Computed values

* perovskite BaTiO3 with 1 Hf for Ti in 8 formula units, stress-free, space group R3m, pseudocubic axes a ≤ b ≤ c: PBEsol on r2SCAN+rVV10 geometries (remark: not checked against measurements) mean Born effective charge of Hf along a 6.59 e, mean Born effective charge of Hf along b 6.59 e, mean Born effective charge of Hf along c 6.59 e, mean Born effective charge of O along a -2.96 e, mean Born effective charge of O along b -2.96 e, mean Born effective charge of O along c -2.96 e
* the gas-phase ligand exchange MoF6 + SiH3N(CH3)2 → Mo(N(CH3)2)F5 + SiH3F: transition-state theory with Eckart tunneling on ωB97M-V//ωB97X-D3(BJ) (remark: not checked against measurements; overstated, as the saddle lies below the reactants) log10 of the reaction probability per collision (100 °C, high-pressure limit) -6.9, log10 of the reaction probability per collision (200 °C, high-pressure limit) -6.9, log10 of the reaction probability per collision (300 °C, high-pressure limit) -6.8, log10 of the reaction probability per collision (400 °C, high-pressure limit) -6.8
* 7.6 HF/nm² adsorbed on hydroxylated monoclinic HfO2(001) with an initial bridging-OH coverage of 7.6 nm⁻², removal of one surface atom as HfF4(g), 1.05 nm² slab cell: rev-vdW-DF2//r2SCAN+rVV10 (remark: not checked against measurements; a rebuilt layer, which a real surface needn't reach; an upper bound) removal energy (at the easiest site found, with any ligands taken from the surface) 4.84 eV
* In-Zn-O in the amorphous phase (In:Zn at. ratio 5:1), Zn atom (bonded to 4 O; 2.95 Å from the defect) at interstitial H (charge -1; as H on metal; nearest metals In at 1.9 Å, In at 2.3 Å, Zn at 2.6 Å, Zn at 2.9 Å and In at 3.2 Å): HSE06 on r2SCAN geometries (remark: such values missed their lab check; a learned potential made the glass; usually not the lowest form at this charge) quadrupole coupling C_Q of ⁶⁷Zn 26.0 MHz
* SiPh(OMe)3 adsorbed on amorphous SiO2 with 4.1 OH per nm², coverage 0.69 per nm², intact: r2SCAN+rVV10 (remark: one small patch, and a learned potential made the glass; the surface is metastable, as it has a lower form) deformation energy of the surface 0.20 eV, deformation energy of the adsorbate 0.13 eV, interaction energy of the deformed adsorbate and surface -1.78 eV, nonlocal dispersion term of the adsorption energy -0.67 eV
* Na3Hg2 (P42/mnm), r2SCAN structure: r2SCAN with spin–orbit coupling + Boltzmann transport with a constant mean free path (remark: the same calculation in r2SCAN missed its lab check; so anisotropic that a polycrystal's value can lie far from the mean) ordinary weak-field Hall coefficient at 295 K (negative if electron-like) (field along a) 2.64 ×10⁻¹⁰ m³/C, ordinary weak-field Hall coefficient at 295 K (negative if electron-like) (field along c) -17.0 ×10⁻¹⁰ m³/C, ordinary weak-field Hall coefficient at 295 K (negative if electron-like) (averaged over directions) -3.90 ×10⁻¹⁰ m³/C
* the gas-phase ion-pair formation e⁻ + RuH2 → RuH⁺ + H⁻ + e⁻: CCSD(T)//ωB97X-D3(BJ) (remark: not checked against measurements; a ground state's spin is unsure) thermochemical threshold energy at 0 K 10.05 eV
* interstitial O in amorphous InGaZnO4, at a site where it rests at charge 0 as a peroxide ion, with O bonded to Ga at 1.98 Å, Zn at 2.23 Å, In at 2.25 Å, and O bonded to Ga at 1.97 Å, Zn at 2.43 Å, Fermi level at the conduction band minimum, against ½O2: r2SCAN (remark: a learned potential made the glass; not checked against measurements, and a related check on crystals missed; one site in one model) formation energy (charge 0) 1.05 eV, formation energy (charge -2) -1.26 eV
* bare Mo(110), Mo(CO)6 adsorbed on a full inhibitor layer of butanoic acid (bound by nPrCOOH → C4H7O* + O* + ½ H2; 3.9 per nm²), less one molecule per cell,, 1.54 nm² cell: optB88-vdW//r2SCAN+rVV10 (remark: not checked against measurements; it binds more strongly between the inhibitors) molecular adsorption energy (negative if bound) -0.73 eV
* Al2O3/As-terminated In0.5Ga0.5As(001), As atom (bonded to 1 Al at 2.44 Å, 1 As at 2.49 Å, 1 Ga at 2.59 Å and 1 In at 2.70 Å; 4.8 Å from the defect's centre; 1.1 Å into the In0.5Ga0.5As from the interface) at a regular As-As bond with added H (charge +1; 1.4 Å into the In0.5Ga0.5As from the interface) in a stack: HSE06 ΔSCF (remark: atoms' shifts narrowly missed their lab check; one small model of the interface; the alloy is an ordered stand-in) core-level As 3d binding-energy shift (relative to the same atom without the defect) 1.12 eV
* the (118)[1-10] symmetric tilt grain boundary in C11b WSi2: PBEsol (remark: not checked against measurements) work of separation 3.52 J/m²
* gas-phase reaction HBr → Br + H: rev-vdW-DF2//PBE0-D3(BJ) (remark: not checked against measurements) reaction enthalpy at 298 K 369.3 kJ/mol
* CH3CHCH* → CH2CHCH* + H* on the Si-terminated TaSi2(10-12) surface: harmonic transition-state theory on r2SCAN+rVV10//rev-vdW-DF2 (remark: the same calculation in rev-vdW-DF2 missed its lab check on barriers) log10 of the forward rate constant in s⁻¹ (200 °C) -1.7, log10 of the forward rate constant in s⁻¹ (300 °C) 0.7, log10 of the forward rate constant in s⁻¹ (400 °C) 2.4, log10 of the backward rate constant in s⁻¹ (300 °C, per site at unit coverages) -1.1
* N in place of one Ti atom 4.5 Å below the Ti(0001) surface, N relaxes off the site: rev-vdW-DF2 (remark: magnetic, but relaxed without spin) height of N above the clean surface's top atoms -3.36 Å, displacement of N from the lattice site 2.09 Å, distance from N to the nearest Ti 2.02 Å, Bader charge of N -1.69 e, largest displacement of a host atom 0.14 Å
* Si(100)(2×1) with two Cl atoms per dimer (one on each Si), etch step (*Ge)(*Si)(*SiCl)SiCl + HCl(g) → (*Ge)(*SiCl)SiCl2 + *SiH (HCl breaking the Si-Si back bond; Ge in place of one of the site's Si neighbours), A_cell = 1.18 nm²: r2SCAN+rVV10 (remark: not checked against measurements) adsorption energy before reaction (negative if bound) -0.17 eV, reaction energy (from the separated reactants to the product) 0.09 eV
* Ta2O5 (amorphous), reaction Ta-O + H2O → Ta-OH + H-O of one molecule with one Ta-O bond, attack at the Ta of one TaO6 unit, 2.07 Å bond taken as typical, leaving O shared by 3 Ta at 106° and 106° to this bond: transition-state theory on r2SCAN+rVV10 (remark: not checked against measurements; a learned potential made the glass; other bonds change too; may be several orders of magnitude too high; the search is unsure in glasses with a metal; the attacked bond doesn't fully break; no tunnelling or back reaction) log10 of the rate constant in s⁻¹ (once the molecule is beside the bond, 25 °C) -1.8, log10 of the rate per bond in s⁻¹ (in equilibrium with the gas at 1 bar, 25 °C) -13.2
* antipolar orthorhombic (Pbca) ZrO2 with Sr on 3.12% of the cation sites and compensating vacancies on 1.56% of the O sites, clamped to the polar phase's (111) plane at 0% biaxial strain, in its own lowest orientation, one quasi-random Zr31SrO63 cell: LDA (remark: not checked against measurements) energy relative to the polar Pca21 film -11.3 meV per formula unit
* hydroxylated wurtzite ZnO(10-10), with 3.0 terminal OH, 3.0 bridging OH and 3.0 H2O per nm², surface O atom (bonded to H and Zn; accepting 2 H bonds from O; level with the surface's top heavy atom; one of 4 alike): r2SCAN+rVV10 bond length O-H 0.96 Å, bond length O-Zn 1.93 Å, shortest hydrogen-bond length from H to its acceptor (accepted from O) 1.68 Å
* the aqueous cleavage of the Si-O bond of SiF3-OSiH3 (a cluster model of SiO2) by HF with H3O⁺, 3 further explicit waters, etchant at 1 mol/L, its parts already together, an alternative to the lowest path found, associative path: ωB97M-V/SMD//B3LYP-D4 (remark: this method missed its lab check) Gibbs energy barrier at 25 °C (largest rise from the reactants or any minimum reached first) 45.6 kJ/mol
* hydrated S2O3²⁻ ion in solution, singlet; ligand, in any protonation state: thiosulfate: B3LYP-D4/C-PCM with no outer waters highest harmonic wavenumber 1047 cm-1
* reaction SiHCl(g) + e⁻ → SiH⁺(g) + Cl⁻(g) + e⁻: PBE0-D3(BJ)//ωB97X-D3(BJ) (remark: not checked against measurements) thermochemical threshold energy at 0 K 8.94 eV
* a-InGaZnO (In:Ga:Zn = 3:1:2), O atom (bonded to 1 In, 1 Ga and 1 Zn at 1.80 to 2.07 Å), melt-quench model no. 3, without defects: LAK on r2SCAN geometries (remark: such values missed their lab check; a learned potential made the glass) quadrupole coupling C_Q of ¹⁷O 4.51 MHz
* tetragonal (P42/nmc) phase of ZrO2 with cation-site La on 6.25% of cation sites and anion-site H on 3.12% of anion sites, zero external stress, random alloy modelled by one Zr30La2O62H2 SQS: HSE06 (remark: not checked against measurements) calculated band gap (counting any defect levels) 5.27 eV
* bare TiN(100) slab, reaction [CH3O]* + Ru(PhEt)(Et-chd) → [CH3O]Ru(PhEt)* + Et-chd (Ru(PhEt)(Et-chd) = (1-ethyl-1,4-cyclohexadiene)(ethylbenzene)ruthenium) at a full inhibitor layer of trimethoxy(propyl)silane (bound by Si(nPr)(OMe)3 → SiC5H13O2* + CH3O*; 1.7 per nm²), less one molecule per cell,, in-plane cell area 1.78 nm²: r2SCAN+rVV10 (remark: not checked against measurements; a spectator ligand has slipped on or left its metal) reaction energy (from the separated reactants to the adsorbed products) 1.20 eV